crystal  symmetry  theory  result
Ba2PaRb3S6  C2/m, #12  r²SCAN+rVV10  splitting of the top two valence bands 0.08 eV
α-Li4O8P2Zn  -  DFT (r2SCAN)  number of electrons in occupied 3d states per Zn atom 9.9; occupied Zn 3d band center relative to the valence band maximum -3.75 eV; number of electrons in occupied 3p states per P atom 1.1; occupied P 3p band center relative to the valence band maximum -4.78 eV; number of electrons in occupied 2p states per O atom 5.2; occupied O 2p band center relative to the valence band maximum -2.51 eV